Compound  Case  Functional  Remark  Result
Si-terminated PtSi(011) bearing a CH2CHCH2 adlayer (axes b < a < c)  surface cell area 1.58 nm²  rev-vdW-DF2  -  WF at 3.2 per nm² 4.02 eV; q_Bader per adsorbate (average, 3.2 nm⁻²) -0.99 e; WF at 3.8 per nm² 4.15 eV; q_Bader per adsorbate (average, 3.8 nm⁻²) -0.83 e; WF at 5.1 per nm² 4.33 eV; q_Bader per adsorbate (average, 5.1 nm⁻²) -0.62 e
clean Pt(111)  reaction [C4H9S]* + HfCl4 → Cl* + [C4H9S]HfCl3 at a full inhibitor layer of butanethiol (bound by BuSH → C4H9S* + ½ H2; 5.4 per nm²), 1.67 nm² supercell  r²SCAN+rVV10  not checked against measurements; the separated products may be too high  reaction energy from the separated reactants to the separated products 1.72 eV
a-Al2O3 functionalized with OH at 7.2 groups/nm²  surface O atom (bonded to 2 Al; 2.2 Å below the adsorbate-free surface's top heavy atom) beside reacted MoF6 (split into F5MoO (with O from the slab, with no bond to the surface) and F (on Al)), adsorbed at an areal density of 0.90/nm²  PBEsol ΔSCF on r²SCAN+rVV10 geometries  its lab check passed, but had no case like this; one small patch, and a learned potential made the glass; the surface is metastable, as it has a lower form; includes a rearrangement of the slab; other products may be lower  O 1s BE (vs. E_vac of the adsorbate-free surface, one-point calibration to experiment) 535.51 eV; XPS chemical shift of O 1s from the substrate component -0.53 eV
dissociative attachment of a free electron to ZrF3(OH) (gas phase, products ZrF2(OH)⁻ and F)  -  CCSD(T)//ωB97X-D3(BJ)  not checked against measurements  thermochemical threshold Eth(0 K) 5.89 eV
amorphous HfO2 with 6.7 OH per 100 Å² of surface  reaction [C2H3O2]* + Ru(EtCp)2 → EtCp* + [C2H3O2]Ru(EtCp)* (Ru(EtCp)2 = bis(ethylcyclopentadienyl)ruthenium) at a full inhibitor layer of acetic acid (bound by AcOH + OH* → C2H3O2* + H2O; 6.7 per nm²), less one molecule per cell,, 1.19 nm² periodic slab, gas held at 10 Pa  transition-state theory on r²SCAN+rVV10  not checked against measurements; from a constrained structure, not a true saddle; one patch of a glass that a learned potential made; with estimated vibrations  base-10 logarithm of the Arrhenius A factor for reaction from the adsorbed precursor state in s⁻¹ at 250 °C 12.5; log10 of the rate constant from the adsorbed state in s⁻¹ at 250 °C -31.4
Cu2O(100) with 5.6 bridging OH/nm² (model of native copper oxide)  reaction Ru(EtCp)2 → C14H17Ru* + H* (by C-H scission, and then H2O leaves to the gas; Ru(EtCp)2 = bis(ethylcyclopentadienyl)ruthenium) at a full inhibitor layer of acetylacetone (enol) (bound by Hacac + OH* → C5H7O2* + H2O; 2.8 per nm²), less one molecule per cell,, 1.43 nm² periodic slab, gas held at 10 Pa  transition-state theory on HSE06-D3(BJ)//r²SCAN+rVV10  not checked against measurements; with estimated vibrations  Arrhenius activation energy of the reaction from the adsorbed state at 250 °C 1.48 eV; log10 of the rate constant from the adsorbed state in s⁻¹ at 250 °C -0.8; base-10 logarithm of the reverse rate coefficient in s⁻¹ at 250 °C 4.7; log10 of the reactive uptake coefficient at 250 °C -10.1
gaseous As(OMe)2⁺  singlet, cation of: dimethoxoarsenic  ωB97X-D3(BJ)  -  Hirshfeld charge of the arsenic atom 0.79 e; minimum Hirshfeld charge of any OMe ligand 0.10 e; highest charge on one methoxido ligand from Hirshfeld population analysis 0.11 e
gas-phase dissociative ionization e⁻ + Nb(NMe2)5 → Nb(NMe2)4⁺ + NMe2 + 2 e⁻  -  PBE0-D3(BJ)//ωB97X-D3(BJ)  not checked against measurements  thermochemical threshold Eth(0 K) 6.84 eV
thermal ALD, film: Mo3Si, starting surface: Mo3Si(110), Si-terminated, pulse sequence: MoI4, SiH3CH3  doses: 10 Pa for 2 s then 100 Pa for 10 s, with 5 s purges  a mean-field microkinetic model on optB88-vdW//rev-vdW-DF2 (worse than guessing on published processes)  this model missed its lab check; growth from the precursor alone may be false; saturation is unsure, as dense layers rebuild the surface; no growth of Mo3Si, with solid C favoured; that may be false, as this functional puts deposition too far uphill; not yet steady  net Mo atom uptake per ALD cycle at 200 °C 0.00 atoms/nm²; net Si atom uptake per ALD cycle at 200 °C 0.018 atoms/nm²
Ru_W in a-W36Si14N50  site average  r²SCAN  not checked against measurements; a learned potential made the glass; some hops don't start from their lowest state; only 2 sites gave a value; sites were chosen for an easy hop of the host's atom  activation energy of the vacancy hop relative to that of W itself (difference in barriers minus vacancy binding) -0.05 eV
isolated slab with 5 metal-atom layers built from bulk ferroelectric Pca21 ZrO2 in the (111) orientation  polarization along c, chlorine substituted for oxygen 2:1 on both surfaces, 1 O replaced per surface per 46 Å² cell  LDA on r²SCAN+rVV10 geometries  not checked against measurements; it may have no barrier to the lower form; only metastable  vacuum level difference between the polar faces (positive minus negative) -1.45 eV
vacancy-compensated Cd-doped Pca2₁ ZrO2, Cd on 3.12% of cation sites and vacancies on 1.56% of O sites  zero stress, single Zr31CdO63 SQS, single domain, axis 1 ∥ long axis, axis 3 ∥ P (fluorite reference)  r²SCAN  not checked against measurements  second-order elastic constant C11 342 GPa; second-order elastic constant C22 370 GPa; second-order elastic constant C33 372 GPa; second-order elastic constant C23 125 GPa; second-order elastic constant C13 105 GPa; second-order elastic constant C12 134 GPa
Σ9(552)/(-1-12)[1-10] asymmetric tilt GB in fcc Ir  -  PBEsol + Landauer transport  the same calculation in r2SCAN missed its lab check  specific resistance 0.588 fΩ m²; average probability that an electron coming from the (552) grain is reflected 53.9 %; average probability that an electron coming from the (-1-12) grain is reflected 54.3 %; Landauer conductance per unit cross-sectional area 0.9199 ×10¹⁵ S/m²
gaseous RhCp(C2H4)  name: (cyclopentadienyl)(ethylene)rhodium  PBE0-D3(BJ)//ωB97X-D3(BJ)  not checked against measurements  vertical ionization energy 6.87 eV; IE_ad 6.57 eV; vertical electron affinity EA_v 0.59 eV; adiabatic electron affinity 1.00 eV; VDE (anion) 1.39 eV
(101)-oriented alpha-cristobalite SiO2 with 4.9 Q3 Si-OH surface sites per nm²  band of the bend of OH bonded to Hf and Zr (the higher in wavenumber of 2 such; one mode per cell) at the reacting site after the step Hf-O-H* + ZrCl4 → Hf-O-ZrCl3* + HCl (earlier: HfCl4 binds at O-H and loses Cl as HCl, then H2O replaces the grafted group's Cl with OH, releasing HCl (three times)), cell area 1.6 nm²  GGA-PBEsol  not checked against measurements; the product may have lower forms  surface-normal component of the infrared intensity per cell 100 km/mol
Σ13 (320)[001] symmetric tilt grain boundary in bcc W  -  LAK + Landauer transport  the same calculation in r2SCAN missed its lab check  specific resistance 1.52 fΩ m²; electron reflection coefficient R (mean) 52.5 %; Landauer conductance per unit cross-sectional area 0.3449 ×10¹⁵ S/m²